DFT results

Q: What does DFT (PBEsol) give for Mo$_2$V in Cmcm, orthorhombic?
A: The lowest optical phonon at the zone centre (negative if imaginary) is 150.5 cm⁻¹, the electron-phonon coupling constant λ is 0.267 and the electrons' mean free path at 300 K is 15.14 nm.

Task: estimate the r2SCAN+rVV10 result for NiCoO2 in R-3m (remark: doubtful: a missing or small moment may come from starting with too little spin, or none).
Answer: density of states within about 0.2 eV of the Fermi level 0.199 states/eV per atom and mean Fermi velocity 4.169 10⁵ m/s

Task: estimate the DFT (PBEsol) result for AuC$_2$SnV$_4$ in P-6m2, hexagonal.
Answer: volume 13 Å³ per atom

Q: What does PET-OMAD-S (machine-learned potential) give for ordered GaAs$_{0.25}$P$_{0.75}$ in Cm, monoclinic?
A: The longitudinal speed of sound in a polycrystal is 5.405 km/s, the transverse speed of sound in a polycrystal is 3.066 km/s and the elastic Debye temperature is 369.5 K.

Q: What does EAM (force field) give for AlCuNi in Imma, orthorhombic (remark: doubtful: it relaxed to a cell whose proportions differ from the given one's by over 8%)?
A: The lowest optical phonon at the zone centre (negative if imaginary) is -120.2 cm⁻¹.

Q: What does SevenNet-0 (machine-learned potential) give for ordered Sr$_{0.5}$Ca$_{0.5}$AuSn in P-3m1, trigonal?
A: The volume is 26 Å³ per atom.

Task: estimate the r2SCAN meta-GGA result for AuPtSrZn in R3m, rhombohedral (in the SrPtCuZn lattice) (remark: doubtful).
Answer: mean Fermi velocity 7.351 10⁵ m/s

Task: estimate the DFT (PBEsol) result for BaCa$_2$Pb$_3$S$_6$ in C2/m, monoclinic.
Answer: volume 26 Å³ per atom